Computed values

[OFR2] CaAuGa, (100) film, about 8 Å thick (on the ordered crystal's own axes), with Ba for the outermost Ca: density of states within about 0.2 eV of the Fermi energy = 0.574 states/eV per atom
[r²SCAN+SOC] tetragonal TiNb2Si2 [P4/mbm, tetragonal]: density of states within about 0.2 eV of the Fermi energy = 0.253 states/eV per atom
[r2SCAN meta-GGA] trigonal IrCo(10-11) slab [P-3m1, trigonal], 8.8 Å thick: density of states within about 0.2 eV of the Fermi energy = 1.038 states/eV per atom, spin polarization near the Fermi level = -19.61 %, largest single-site spin moment (m_max) = 2.176 μB
[HISS] TiAuAl, (11-20) film, about 11 Å thick, with Ga for the outermost Al: density of states within about 0.2 eV of the Fermi energy = 0.285 states/eV per atom, spin polarization near the Fermi level = -16.78 %, largest single-site spin moment (m_max) = 1.420 μB
[r2SCAN meta-GGA] Zr6RuIn [R-3], (10-10) surface, 11.7 Å film: density of states within about 0.2 eV of the Fermi energy = 1.095 states/eV per atom
[DFT (PBEsol)] orthorhombic VPd5(010) slab [Cmmm, orthorhombic], 5.7 Å thick: density of states within about 0.2 eV of the Fermi energy = 1.022 states/eV per atom, spin polarization near the Fermi level = 27.88 %, largest single-site spin moment (m_max) = 0.464 μB
[DFT-LDA] rhombohedral SrNiSi2 [R-3m, rhombohedral]: density of states within about 0.2 eV of the Fermi energy = 0.321 states/eV per atom, Fermi velocity averaged over the Fermi surface = 6.302 10⁵ m/s
[WC] Au6Ag5In, (001)-oriented film, approximately 12 Å in thickness, {110}-oriented in the parent tetragonal frame, mercury in place of the outermost gold (remark: doubtful): density of states within about 0.2 eV of the Fermi energy = 0.276 states/eV per atom
[r²SCAN+SOC] TaNb2W2Mo [Amm2], (010) surface, 4.5 Å film: density of states within about 0.2 eV of the Fermi energy = 1.182 states/eV per atom
[BEEF-vdW] Fe3Co2Ni7 [C2], (001) surface, 12.1 Å film: density of states within about 0.2 eV of the Fermi energy = 0.855 states/eV per atom, largest single-site spin moment (m_max) = 2.856 μB
[DFT (PBEsol)] triclinic CoPt4Cu5(001) slab [P-1, triclinic], 11.3 Å thick: density of states within about 0.2 eV of the Fermi energy = 0.916 states/eV per atom, spin polarization near the Fermi level = -46.10 %, largest single-site spin moment (m_max) = 1.923 μB
[DFT-LDA] Mg3Y3IrPt2 [P-62m], (10-10) surface, 6.3 Å film (remark: doubtful): density of states within about 0.2 eV of the Fermi energy = 0.686 states/eV per atom
[DFT (PBEsol)] orthorhombic Pt2GeSi(100) slab [Pmma, orthorhombic], 9.8 Å thick: density of states within about 0.2 eV of the Fermi energy = 0.189 states/eV per atom
[HSE06 hybrid DFT] In6Ga2Bi [C2/m], (010) surface, 7.0 Å film: density of states within about 0.2 eV of the Fermi energy = 0.416 states/eV per atom
[DFT (PBEsol)] VO2(R), (001) surface, 5.6 Å thick: density of states within about 0.2 eV of the Fermi energy = 0.503 states/eV per atom, spin polarization near the Fermi level = 91.40 %, largest single-site spin moment (m_max) = 0.809 μB
[r2SCAN meta-GGA] orthorhombic TiNi5(010) slab [Cmmm, orthorhombic], 15.8 Å thick: density of states within about 0.2 eV of the Fermi energy = 1.048 states/eV per atom
[HSE06 hybrid DFT] WIr, (110) film, about 8 Å thick, with Rh for the outermost Ir: density of states within about 0.2 eV of the Fermi energy = 0.551 states/eV per atom
[DFT-LDA] B31 RhGe(001) slab, 12.9 Å thick: density of states within about 0.2 eV of the Fermi energy = 0.472 states/eV per atom
[DFT (PBEsol)] rhombohedral BaIrGa2(11-20) slab [R-3m, rhombohedral], 8.6 Å thick: density of states within about 0.2 eV of the Fermi energy = 0.763 states/eV per atom
[v2-sregTM] Rh2Pt [I4/mmm], (100) surface, 9.5 Å film (remark: doubtful): density of states within about 0.2 eV of the Fermi energy = 1.742 states/eV per atom
[DFT (PBEsol)] trigonal BaSrCu2Si2(11-20) slab [P-3m1, trigonal], 6.1 Å thick: density of states within about 0.2 eV of the Fermi energy = 0.744 states/eV per atom
[optB88-vdW] rhombohedral CoNiCu2(11-20) slab [R-3m, rhombohedral], 3.7 Å thick: density of states within about 0.2 eV of the Fermi energy = 0.960 states/eV per atom, spin polarization near the Fermi level = -61.68 %, largest single-site spin moment (m_max) = 1.855 μB
[r2SCAN meta-GGA] RhO2 [Pa-3], (110) surface, 6.8 Å film: density of states within about 0.2 eV of the Fermi energy = 0.657 states/eV per atom
[r2SCAN meta-GGA] hexagonal ZrTiGe(10-10) slab [P-62m, hexagonal], 18.3 Å thick: density of states within about 0.2 eV of the Fermi energy = 0.787 states/eV per atom